Simulation summary

r2SCAN+rVV10 run on FrY5Te8 (space group C2/m, No. 12) finished: electrons per atom (filled shells, Y 4d) = 1.8, electrons per atom (filled shells, Te 5s) = 1.7, band centre from the valence band top (filled shells, Te 5s) = -10.30 eV, electrons per atom (filled shells, Te 5p) = 4.7, band centre from the valence band top (filled shells, Te 5p) = -1.85 eV
r2SCAN+rVV10 run on C14H11EuN2O11 (space group P-1) finished: electrons per atom (filled shells, N 2p) = 3.4, band centre from the valence band top (filled shells, N 2p) = -3.67 eV, electrons per atom (filled shells, H 1s) = 0.5, band centre from the valence band top (filled shells, H 1s) = -6.27 eV, electrons per atom (filled shells, Eu 5d) = 1.2, band centre from the valence band top (filled shells, Eu 5d) = -3.45 eV
r²SCAN run on Ti4Ni2Al5 (space group P2/m) finished: electrons per atom (filled shells, Ti 3d) = 3.0, band centre from the Fermi level (filled shells, Ti 3d) = -1.95 eV, electrons per atom (filled shells, Ni 3d) = 8.8, band centre from the Fermi level (filled shells, Ni 3d) = -2.78 eV, electrons per atom (filled shells, Al 3p) = 2.4, band centre from the Fermi level (filled shells, Al 3p) = -3.14 eV
r2SCAN+rVV10 run on C11H11BrO2S (space group P-1, No. 2) finished: electrons per atom (filled shells, S 3p) = 1.8, band centre from the valence band top (filled shells, S 3p) = -6.89 eV, electrons per atom (filled shells, Br 4p) = 5.0, band centre from the valence band top (filled shells, Br 4p) = -1.96 eV
r²SCAN run on V12PtGe3 (space group Pmmm, No. 47) finished: electrons per atom (filled shells, V 3d) = 4.0, band centre from the Fermi level (filled shells, V 3d) = -1.61 eV, electrons per atom (filled shells, Pt 5d) = 8.7, band centre from the Fermi level (filled shells, Pt 5d) = -5.00 eV, electrons per atom (filled shells, Ge 4s) = 1.3, band centre from the Fermi level (filled shells, Ge 4s) = -9.71 eV
r²SCAN run on Ba6RhPtAu (space group P-31c, No. 163) finished: electrons per atom (filled shells, Ba 5p) = 6.0, band centre from the Fermi level (filled shells, Ba 5p) = -14.12 eV, electrons per atom (filled shells, Rh 4d) = 9.1, band centre from the Fermi level (filled shells, Rh 4d) = -1.70 eV, electrons per atom (filled shells, Pt 5d) = 9.5, band centre from the Fermi level (filled shells, Pt 5d) = -2.91 eV
r2SCAN+rVV10 run on BaSrAuP (space group F-43m, No. 216) finished: electrons per atom (filled shells, Ba 5p) = 6.0, band centre from the valence band top (filled shells, Ba 5p) = -13.25 eV, electrons per atom (filled shells, Au 5d) = 9.9, band centre from the valence band top (filled shells, Au 5d) = -3.99 eV, electrons per atom (filled shells, P 3p) = 4.8, band centre from the valence band top (filled shells, P 3p) = -1.19 eV
r2SCAN+U run on Na3Ba2NpO6 (space group C2/m, No. 12) finished: electrons per atom (filled shells, Ba 5p) = 5.9, band centre from the valence band top (filled shells, Ba 5p) = -12.11 eV, electrons per atom (filled shells, Np 6d) = 1.7, band centre from the valence band top (filled shells, Np 6d) = -3.69 eV, electrons per atom (filled shells, Np 5f) = 3.6, band centre from the valence band top (filled shells, Np 5f) = -1.68 eV
r2SCAN+U run on BaFe(AsO4)2 (space group C2/m, No. 12) finished: electrons per atom (filled shells, Ba 5p) = 5.9, band centre from the valence band top (filled shells, Ba 5p) = -10.04 eV, electrons per atom (filled shells, Fe 3d) = 5.6, band centre from the valence band top (filled shells, Fe 3d) = -5.62 eV, electrons per atom (filled shells, As 4s) = 0.5, band centre from the valence band top (filled shells, As 4s) = -8.37 eV
r²SCAN run on LiBaGaF6 (space group P312, No. 149) finished: electrons per atom (filled shells, Ba 5p) = 5.9, band centre from the valence band top (filled shells, Ba 5p) = -8.15 eV, electrons per atom (filled shells, Ga 4s) = 0.4, band centre from the valence band top (filled shells, Ga 4s) = -4.29 eV, electrons per atom (filled shells, Ga 4p) = 0.6, band centre from the valence band top (filled shells, Ga 4p) = -2.52 eV
r²SCAN run on SrMg3Pd2 (space group P6/mmm) finished: electrons per atom (filled shells, Pd 4d) = 9.7, band centre from the Fermi level (filled shells, Pd 4d) = -3.01 eV
r²SCAN run on Rb2AuNpO6 (space group I4/mmm, No. 139) finished: electrons per atom (filled shells, Rb 4p) = 6.0, band centre from the valence band top (filled shells, Rb 4p) = -9.44 eV, electrons per atom (filled shells, Au 5d) = 8.7, band centre from the valence band top (filled shells, Au 5d) = -4.08 eV, electrons per atom (filled shells, Np 6d) = 1.8, band centre from the valence band top (filled shells, Np 6d) = -3.89 eV
r2SCAN+rVV10 run on GdAt2Cl (space group C2/m) finished: electrons per atom (filled shells, Gd 5d) = 1.7, electrons per atom (filled shells, Gd 4f) = 7.1, band centre from the valence band top (filled shells, Gd 4f) = -4.99 eV, electrons per atom (filled shells, At 6p) = 5.2, band centre from the valence band top (filled shells, At 6p) = -1.45 eV, electrons per atom (filled shells, Cl 3p) = 5.4
r²SCAN run on Hf4Rh3Cu (space group I4/mmm, No. 139) finished: electrons per atom (filled shells, Hf 5d) = 2.9, band centre from the Fermi level (filled shells, Hf 5d) = -2.98 eV, electrons per atom (filled shells, Rh 4d) = 8.3, band centre from the Fermi level (filled shells, Rh 4d) = -3.41 eV, electrons per atom (filled shells, Cu 3d) = 9.7, band centre from the Fermi level (filled shells, Cu 3d) = -3.54 eV
r²SCAN run on NpRh3Zn2 (space group P-3m1, No. 164) finished: electrons per atom (filled shells, Np 6d) = 3.0, band centre from the Fermi level (filled shells, Np 6d) = -3.57 eV, electrons per atom (filled shells, Np 5f) = 4.1, band centre from the Fermi level (filled shells, Np 5f) = -1.13 eV, electrons per atom (filled shells, Rh 4d) = 8.5, band centre from the Fermi level (filled shells, Rh 4d) = -2.66 eV
r2SCAN+rVV10 run on C6H2CdN2O4 (space group P2_1/c, No. 14) finished: electrons per atom (filled shells, N 2p) = 3.6, band centre from the valence band top (filled shells, N 2p) = -4.08 eV, electrons per atom (filled shells, H 1s) = 0.7, band centre from the valence band top (filled shells, H 1s) = -5.96 eV